Computed values

compound & space group & theory & result \\
\hline
SrPdSn intermetallic & C2/m & r²SCAN & Pd quadrupolar coupling constant C_Q (absolute value) 211 MHz; highest Pd NQR frequency 60.6 MHz; electric field gradient V_zz at Sn 15.7 ×10²¹ V/m²; EFG asymmetry parameter η at the Sn site 0.96 \\
sodium lead iodide Na2PbI4 & Cmmm & r²SCAN shifted to the HSE06 gap + spin-orbit coupling & real part of the refractive index for E ∥ a at 589 nm 2.33; n (E ∥ b, λ = 589 nm) 2.33; real part of the refractive index for E ∥ c at 589 nm 2.39 \\
strontium iron hafnium oxide Sr2FeHfO6 & C2/m & r²SCAN+U & N_4d(E_F) of Sr in states/(eV·Sr atom) 0.001; N_3d(E_F) of Fe in states/(eV·Fe atom) 0.079; N_5d(E_F) of Hf in states/(eV·Hf atom) 0.011; N_2p(E_F) of O in states/(eV·O atom) 0.041 \\
C13H10BrN3O2 & P-1 & r²SCAN+rVV10 & ΔE_hull 290 meV per atom; energy of cohesion 5.12 eV atom⁻¹; ρ 1.81 g/cm³ \\